- Sn2Mg2Sr [P4/nmm, No. 129]: r2SCAN+rVV10 density of states within about 0.2 eV of the Fermi level 0.156 states/eV per atom
- Pt3Te8 [R-3, No. 148], (0001)-oriented surface, 10.8 Å thick: HISS density of states within about 0.2 eV of the Fermi level 0.306 states/eV per atom
- In2Y3La [Pmc21, No. 26], (110)-oriented surface, 14.0 Å thick: HSE12 density of states within about 0.2 eV of the Fermi level 0.543 states/eV per atom
- alpha-ZrSi, (110)-oriented surface, 5.0 Å thick: r2SCAN meta-GGA density of states within about 0.2 eV of the Fermi level 0.464 states/eV per atom
- CoRu2 [P-6m2, No. 187], (11-20)-oriented surface, 7.9 Å thick: HSE06 hybrid DFT density of states within about 0.2 eV of the Fermi level 0.524 states/eV per atom, spin polarisation near the Fermi level 4.14 %, largest spin moment on one atom 2.238 μB
- EuCrO3, (001) film, about 8 Å thick: GGA-PBEsol (remark: not the ground state) density of states within about 0.2 eV of the Fermi level 1.193 states/eV per atom, spin polarisation near the Fermi level 100 %, largest spin moment on one atom 6.379 μB
- Ag6La5Sr, (010)-cut slab, parent-cubic {110} orientation, with a thickness of about 8 Å: DFT-LDA (remark: doubtful) density of states within about 0.2 eV of the Fermi level 1.146 states/eV per atom
- Sc3As2S, (10-10)-cut slab, t_film ≈ 10 Å, surface ∥ parent {211}_cubic, outermost Sc → In: HSE06 hybrid DFT density of states within about 0.2 eV of the Fermi level 0.121 states/eV per atom
- InMg2N [R-3m, No. 166], (11-20)-oriented surface, 6.4 Å thick: HSE06 hybrid DFT density of states within about 0.2 eV of the Fermi level 0.154 states/eV per atom
- 2H-TaS2 [P63/mmc, No. 194], 2D sheet, 3L: rev-vdW-DF2 (remark: doubtful: the average over energy may be far from the value at the Fermi level itself, and can even change the other way) density of states within about 0.2 eV of the Fermi level 0.791 states/eV per atom
- RhCuLaGe2 [I-4m2, No. 119]: HSE03 density of states within about 0.2 eV of the Fermi level 0.555 states/eV per atom
- AgLaAsF, (100)-cut slab, ≈8-Å-thick layer with the outermost F substituted by Cl, indices in the ordered crystal's lattice basis: GGA-PBEsol density of states within about 0.2 eV of the Fermi level 0.272 states/eV per atom